| compound | space group | system | theory | εzz (z normal to the (001) plane) [%] |
|---|---|---|---|---|
| Ba2 O6 Sn1 Ti1 | P4/mmm, no. 123 | biaxially strained by +0.8% in the (001) plane | PBE | -0.547 |
| As2 Co1 Mn1 Sr1 | I4̄m2, no. 119 | biaxially strained by +0.8% in the (001) plane | PBEsol | -3.111 |
| BaSr2Sn3O9 | P4/mmm | -1.6% biaxial strain in the (001) plane | PBEsol | 0.932 |
| anhydrous magnesium chloride | P4₂/mnm, no. 136 | biaxially strained by -1% in the (001) plane | PBE | 0.794 |
| Nb5 Si6 Ta5 | I4̄, no. 82 | biaxially strained by +1.6% in the (001) plane | PBE | -1.137 |
| Hf3 O8 Zr1 | I4̄2m, no. 121 | biaxially strained by -1% in the (001) plane | PBE | 0.443 |
| O2 Pt1 Zn1 | P4/nmm, no. 129 | biaxially strained by -0.75% in the (001) plane | rev-vdW-DF2 | 0.561 |
| Cs2PbSnI6 | P4/m | -2.4% biaxial strain in the (001) plane | PBEsol | 1.169 |
| SbTe4 | P4/mcc | -1.5% biaxial strain in the (001) plane | PBE | 0.985 |
| K2Zn6O7 | P42/mnm | -0.8% biaxial strain in the (001) plane | r²SCAN | 0.885 |
| As1 Mg2 Rb1 Se1 | I4̄m2, no. 119 | biaxially strained by -0.5% in the (001) plane | PBEsol | 0.242 |
| Cd1 Cl6 Cs2 Pb1 | P4/mmm, no. 123 | biaxially strained by +0.5% in the (001) plane | PBEsol | -0.204 |